WBe22 in Fd-3m | r2SCAN | magnetic moment: 0.00 μ_B/atom